With r²SCAN, we obtain for monoclinic RhIr$_3$Si$_4$ [Pm, No. 6] a Fermi-level DOS projected onto Rh 4d orbitals (per eV per Rh atom) of 0.26, a Fermi-level DOS projected onto Ir 5d orbitals (per eV per Ir atom) of 0.24 and a Fermi-level DOS projected onto Si 3p orbitals (per eV per Si atom) of 0.075.
With r²SCAN, we obtain for BaCoPuS3 [Cmcm] a Fermi-level DOS projected onto Ba 5d orbitals (per eV per Ba atom) of 0.040, a Fermi-level DOS projected onto Co 3d orbitals (per eV per Co atom) of 0.65, a Fermi-level DOS projected onto Pu 6d orbitals (per eV per Pu atom) of 0.13, a Fermi-level DOS projected onto Pu 5f orbitals (per eV per Pu atom) of 0.54 and a Fermi-level DOS projected onto S 3p orbitals (per eV per S atom) of 0.032.
With r²SCAN+rVV10, we obtain for K3In2Bi2 [Immm] a Fermi-level DOS projected onto In 5s orbitals (per eV per In atom) of 0.010, a Fermi-level DOS projected onto In 5p orbitals (per eV per In atom) of 0.47, a Fermi-level DOS projected onto Bi 6s orbitals (per eV per Bi atom) of 0.009 and a Fermi-level DOS projected onto Bi 6p orbitals (per eV per Bi atom) of 0.22.
Calculations on BaPd2BiSb [P21/m] with r²SCAN+rVV10 yield a Fermi-level DOS projected onto Ba 5d orbitals (per eV per Ba atom) of 0.44, a Fermi-level DOS projected onto Pd 4d orbitals (per eV per Pd atom) of 0.32, a Fermi-level DOS projected onto Bi 6s orbitals (per eV per Bi atom) of 0.055, a Fermi-level DOS projected onto Bi 6p orbitals (per eV per Bi atom) of 0.47, a Fermi-level DOS projected onto Sb 5s orbitals (per eV per Sb atom) of 0.029 and a Fermi-level DOS projected onto Sb 5p orbitals (per eV per Sb atom) of 0.64.
Calculations on orthorhombic YNiSn$_2$ [Immm, No. 71] with r²SCAN yield a Fermi-level DOS projected onto Y 4d orbitals (per eV per Y atom) of 0.59, a Fermi-level DOS projected onto Ni 3d orbitals (per eV per Ni atom) of 0.37, a Fermi-level DOS projected onto Sn 5s orbitals (per eV per Sn atom) of 0.038 and a Fermi-level DOS projected onto Sn 5p orbitals (per eV per Sn atom) of 0.23.
With r²SCAN, we obtain for orthorhombic SrLaPd$_2$Ge$_4$ [Amm2, No. 38] a Fermi-level DOS projected onto Sr 4d orbitals (per eV per Sr atom) of 0.28, a Fermi-level DOS projected onto La 5d orbitals (per eV per La atom) of 0.52, a Fermi-level DOS projected onto La 4f orbitals (per eV per La atom) of 0.085, a Fermi-level DOS projected onto Pd 4d orbitals (per eV per Pd atom) of 0.24, a Fermi-level DOS projected onto Ge 4s orbitals (per eV per Ge atom) of 0.054 and a Fermi-level DOS projected onto Ge 4p orbitals (per eV per Ge atom) of 0.33.
Calculations on trigonal Ba$_3$Mg$_2$PuO$_9$ [P$\bar{3}$m1, No. 164] with r²SCAN yield a Fermi-level DOS projected onto Ba 5d orbitals (per eV per Ba atom) of 0.026, a Fermi-level DOS projected onto Pu 6d orbitals (per eV per Pu atom) of 0.001, a Fermi-level DOS projected onto Pu 5f orbitals (per eV per Pu atom) of 0.012 and a Fermi-level DOS projected onto O 2p orbitals (per eV per O atom) of 0.23.
Calculations on rhombohedral BaMo$_2$(PO$_4$)$_3$ [R$\bar{3}$c, No. 167] with r²SCAN+U yield a Fermi-level DOS projected onto Ba 5d orbitals (per eV per Ba atom) of 0.020, a Fermi-level DOS projected onto Mo 4d orbitals (per eV per Mo atom) of 0.86, a Fermi-level DOS projected onto P 3p orbitals (per eV per P atom) of 0.008 and a Fermi-level DOS projected onto O 2p orbitals (per eV per O atom) of 0.079.
With r²SCAN, we obtain for Zr2Au2In [P4/mbm] a Fermi-level DOS projected onto Zr 4d orbitals (per eV per Zr atom) of 0.92, a Fermi-level DOS projected onto Au 5d orbitals (per eV per Au atom) of 0.092, a Fermi-level DOS projected onto In 5s orbitals (per eV per In atom) of 0.036 and a Fermi-level DOS projected onto In 5p orbitals (per eV per In atom) of 0.14.
Calculations on monoclinic Sn$_2$AsSe$_4$ [Cc, No. 9] with r²SCAN+rVV10 yield a Fermi-level DOS projected onto Sn 5s orbitals (per eV per Sn atom) of 0.10, a Fermi-level DOS projected onto Sn 5p orbitals (per eV per Sn atom) of 0.037, a Fermi-level DOS projected onto As 4s orbitals (per eV per As atom) of 0.014, a Fermi-level DOS projected onto As 4p orbitals (per eV per As atom) of 0.027 and a Fermi-level DOS projected onto Se 4p orbitals (per eV per Se atom) of 0.12.
Calculations on tetragonal CrMnIr$_4$Ga$_2$ [P4/mmm, No. 123] with r²SCAN yield a Fermi-level DOS projected onto Cr 3d orbitals (per eV per Cr atom) of 0.94, a Fermi-level DOS projected onto Mn 3d orbitals (per eV per Mn atom) of 0.095, a Fermi-level DOS projected onto Ir 5d orbitals (per eV per Ir atom) of 0.49, a Fermi-level DOS projected onto Ga 4s orbitals (per eV per Ga atom) of 0.005 and a Fermi-level DOS projected onto Ga 4p orbitals (per eV per Ga atom) of 0.051.
With r²SCAN, we obtain for tetragonal Ti$_5$Ge$_3$ [I4/mcm, No. 140] a Fermi-level DOS projected onto Ti 3d orbitals (per eV per Ti atom) of 0.99, a Fermi-level DOS projected onto Ge 4s orbitals (per eV per Ge atom) of 0.008 and a Fermi-level DOS projected onto Ge 4p orbitals (per eV per Ge atom) of 0.12.